Simulation summary

BaCu2Se2 (100)/barium stannate (100)
functional: r2SCAN+rVV10 with HSE06 band edges
valence band discontinuity ΔE_v (positive if higher in the film): 2.97 eV
conduction band discontinuity ΔE_c (positive if higher in the film): 2.07 eV

tetragonal hafnium oxide (100)/zinc rhodium oxide (110)
functional: r2SCAN+rVV10 with HSE06 band edges
valence band discontinuity ΔE_v (positive if higher in the film): -2.62 eV
conduction band discontinuity ΔE_c (positive if higher in the film): 0.753 eV